{"formula": "BaLaPd2", "sg": "P4/mmm", "xc": "PBEsol+SOC", "mean density of states in a window of roughly ±0.2 eV centred on E_F [states/eV per atom]": 0.564, "Fermi velocity averaged over the Fermi surface [10⁵ m/s]": 4.569}
{"formula": "NiAs-type PtSn", "case": "+0.8% (11-20) biaxial strain", "xc": "mBEEF", "mean density of states in a window of roughly ±0.2 eV centred on E_F [states/eV per atom]": 0.341, "Fermi velocity averaged over the Fermi surface [10⁵ m/s]": 10.33, "strain energy [meV per atom]": 0.751, "average in-plane stress (tensile positive) [GPa]": 1.111}
{"formula": "VCoGe", "sg": "P6₃/mmc", "case": "-2.4% (0001) biaxial strain", "xc": "LDA", "remark": "doubtful: the average over energy may be far from the value at the Fermi level itself, and can even change the other way", "mean density of states in a window of roughly ±0.2 eV centred on E_F [states/eV per atom]": 1.003}
{"formula": "Y₄O", "sg": "Pm-3m", "xc": "r2SCAN", "mean density of states in a window of roughly ±0.2 eV centred on E_F [states/eV per atom]": 1.287, "C11 [GPa]": 58.65, "C12 [GPa]": 61.86, "C44 [GPa]": 47.98}
{"formula": "Ge₆SiC", "sg": "R3m", "case": "ε_[0001] = -0.5%, uniaxial", "xc": "r²SCAN+rVV10", "mean density of states in a window of roughly ±0.2 eV centred on E_F [states/eV per atom]": 0.059, "strain energy [meV per atom]": 0.289, "σ_uniaxial (tensile > 0) [GPa]": -0.960}
{"formula": "Pt3Cd", "sg": "Pm-3m", "case": "on the lattice of Pt3In", "xc": "r²SCAN-L", "remark": "doubtful", "mean density of states in a window of roughly ±0.2 eV centred on E_F [states/eV per atom]": 0.984, "Fermi velocity averaged over the Fermi surface [10⁵ m/s]": 3.963}
{"formula": "CaYCd₂", "sg": "Fm-3m", "xc": "HSE06", "mean density of states in a window of roughly ±0.2 eV centred on E_F [states/eV per atom]": 0.482, "Fermi velocity averaged over the Fermi surface [10⁵ m/s]": 7.267}
{"formula": "Nb₂Ta₄Mo₃", "sg": "P-3m1", "case": "fixed Nb₂W₄Mo₃ cell", "xc": "HSE06", "mean density of states in a window of roughly ±0.2 eV centred on E_F [states/eV per atom]": 0.749}
{"formula": "HfNbCN", "sg": "P4/mmm", "xc": "HSE06", "mean density of states in a window of roughly ±0.2 eV centred on E_F [states/eV per atom]": 0.289, "Fermi velocity averaged over the Fermi surface [10⁵ m/s]": 9.803}
{"formula": "IrPdCuGa", "sg": "F-43m", "case": "P = 5 GPa", "xc": "HSE12s", "mean density of states in a window of roughly ±0.2 eV centred on E_F [states/eV per atom]": 0.255, "Fermi velocity averaged over the Fermi surface [10⁵ m/s]": 7.706}
{"formula": "NiAg8", "sg": "I4/mmm", "xc": "HSE06", "mean density of states in a window of roughly ±0.2 eV centred on E_F [states/eV per atom]": 0.250}
{"formula": "GeSn", "sg": "Pmna", "xc": "PBEsol", "mean density of states in a window of roughly ±0.2 eV centred on E_F [states/eV per atom]": 0.107}
{"formula": "AlHfPd₂", "sg": "P4/mmm", "xc": "HSEsol", "mean density of states in a window of roughly ±0.2 eV centred on E_F [states/eV per atom]": 0.579, "Fermi velocity averaged over the Fermi surface [10⁵ m/s]": 5.432}
{"formula": "La₂MgZnN", "sg": "P4/mmm", "case": "P = 3 GPa", "xc": "LDA", "mean density of states in a window of roughly ±0.2 eV centred on E_F [states/eV per atom]": 0.671}
{"formula": "HfV₃C₄", "sg": "Pmm2", "xc": "PBEsol", "mean density of states in a window of roughly ±0.2 eV centred on E_F [states/eV per atom]": 0.550, "G_Hill [GPa]": 61.93, "E_Hill [GPa]": 168.8, "VRH Poisson's ratio": 0.363, "longitudinal sound speed in the polycrystalline material [km/s]": 6.639, "polycrystalline shear wave velocity [km/s]": 3.082}
{"formula": "SrCu", "sg": "R-3m", "case": "-3% strain along [0001], no Poisson relaxation", "xc": "r²SCAN+SOC", "mean density of states in a window of roughly ±0.2 eV centred on E_F [states/eV per atom]": 0.537, "Fermi velocity averaged over the Fermi surface [10⁵ m/s]": 5.067, "strain energy [meV per atom]": 3.462, "σ_uniaxial (tensile > 0) [GPa]": -1.193}